formula, symmetry, system, method, remark, substitutional energy [eV]
GaZnAu6Ba2, "R-3m, #166", "Cd_Ga, on 1 of 4 sublattice sites", PET-MAD-S 1.6 (machine-learned potential), -, 1.05
HfPtNi4, F-43m, "Cu substituting for Pt, 1 in 4", HSE06 hybrid DFT, -, 0.95
TeSeO4, "Cc, #9", "Ti_Se, on 1 of 4 sublattice sites", DFT (PBEsol), -, -6.45
antifluorite Mg2Ge, "Fm-3m, #225", "Br_Ge, on 1 of 16 sublattice sites", r2SCAN+D3(BJ), -, 1.72
Bi2Si3O9, "P63/m, #176", "Ru_Bi, on 1 of 4 sublattice sites", HSE06 hybrid DFT, doubtful: it includes the strain energy of another functional's geometry, 3.12
Hg3As2Cl2, "P-1, #2", "Br_Cl, on 1 of 10 sublattice sites", DFT-LDA, doubtful: it includes the strain energy of another functional's geometry, 0.11
In2Zn, "Fm-3m, #225", "Ge_In, on 1 of 16 sublattice sites", HSE06 hybrid DFT, doubtful: it includes the strain energy of another functional's geometry, 0.54
famatinite-type Cu3AsSe4, -, "W_Cu (site 2 of 2), on 1 of 12 sublattice sites", r2SCAN+SOC, doubtful: it includes the strain energy of another functional's geometry, 1.06
Hf3Si2, "P4/mbm, #127", "Ge_Si, on 1 of 12 sublattice sites", SevenNet-0 (machine-learned potential), -, 0.26
Al4Ga4As7Sb, "Cm, #8", "Si_Al (site 4 of 4), on 1 of 8 sublattice sites", SevenNet-l3i5 (machine-learned potential), -, 1.23
Be3Sr3LiB3O9F4, "R3m, #160", "S_F (3-fold site), on 1 of 8 sublattice sites", MS2, doubtful: it includes the strain energy of another functional's geometry, 6.93
Al7Rh2Ru5, "P2/m, #10", "Ag_Ru (site 2 of 3), on 1 of 10 sublattice sites", DFT (PBEsol), -, 0.43
B20 NiSi, -, "Ir_Si, on 1 of 16 sublattice sites", SCAN+rVV10, doubtful: it includes the strain energy of another functional's geometry, -1.45
Nb2TaCN2, "P-6m2, #187", "Cl_N (next to 3 Nb and 3 Ta), on 1 of 16 sublattice sites", r2SCAN meta-GGA, doubtful: two programs disagree under PBEsol, 5.47
Be2SrK2F8, "R-3m, #166", "Al_Be, on 1 of 8 sublattice sites", r2SCAN+rVV10, -, 3.62
Ba4Ta2O9, P63/m, "Ag substituting for Ta, 1 in 4", r2SCAN meta-GGA, -, 12.85
OsCl4, "Cmmm, #65", "vanadium substitutional on Os, on 1 of 6 sublattice sites", r2SCAN+D3(BJ), -, -3.77
InGa5P4As2, C222, "Si substituting for As, 1 in 4", r2SCAN+D3(BJ)-ATM, -, 1.70
hexagonal SnFe3, -, "Cd_Fe, on 1 of 18 sublattice sites", MACE-MPA-0 (machine-learned potential), -, 0.94
BeTe, "F-43m, #216", "Br_Te, on 1 of 27 sublattice sites", r2SCAN+rVV10, doubtful: it includes the strain energy of another functional's geometry, 1.40
MgWRh2, P4/mmm, "Zr substituting for W, 1 in 8", N12, doubtful: it includes the strain energy of another functional's geometry, -1.09
Ba2GeAs2, "P21/c, #14", "Sb_As (site 2 of 2), on 1 of 16 sublattice sites", HSE06 hybrid DFT, doubtful: it includes the strain energy of another functional's geometry, 0.38
GaAlAsSb, P3m1, "Ge substituting for Sb (next to 4 Ga), 1 in 9", AM05, doubtful: it includes the strain energy of another functional's geometry, 0.36
Cu4IrNb, "F-43m, #216", "Ru_Cu, on 1 of 16 sublattice sites", r2SCAN+rVV10, -, 1.11
Zn5Hg3S4Te4, "Pm, #6", "Cl_Te (site 4 of 4), on 1 of 8 sublattice sites", PBEsol+D3(BJ), doubtful: it includes the strain energy of another functional's geometry, 0.11
hexagonal WO3, "P63/mcm, #193", "F_O (next to 1 W), on 1 of 18 sublattice sites", DFT (PBEsol), -, -0.81
InTa3, "Pm-3n, #223", "Ag_In, on 1 of 8 sublattice sites", MACE-MPA-0 (machine-learned potential), -, 0.44
MoP, P3m1, "Gd substituting for Mo, 1 in 18", DFT (PBEsol), -, 0.73
Cs2PdSb2, C2/c, "Ag substituting for Pd, 1 in 6", r2SCAN meta-GGA, -, 1.04
In2NP, "P3m1, #156", "Ge_In (site 2 of 6), on 1 of 18 sublattice sites", DFT (PBEsol), doubtful, -0.39
beta-HgS, -, "Co_Hg, on 1 of 16 sublattice sites", vdW-DF-cx, doubtful: it includes the strain energy of another functional's geometry, 0.59
PtCu4Ca2Ge3, "C222, #21", "Si_Ge (4-fold site), on 1 of 9 sublattice sites", r2SCAN meta-GGA, -, -0.04